First-principles data

| Compound | Space group | Functional | Remark | Undoped Seebeck coefficient (300 K) [μV/K] | Undoped Seebeck coefficient (600 K) [μV/K] | Undoped Seebeck coefficient (900 K) [μV/K] |
|---|---|---|---|---|---|---|
| NaPt3O4 | Pm-3n | r²SCAN with spin–orbit coupling | The undoped crystal's own electrons and holes change the coefficient by 10 μV/K or more up to 10²¹ per cm³ at 300 K, up to 10²¹ at 600 K and up to 10²¹ at 900 K, and the second set's often at heavier doping and lower temperature too. Those values hang on the overlap, and on giving electrons and holes the same relaxation time. r2SCAN can close a real gap | 4 | 8 | 11 |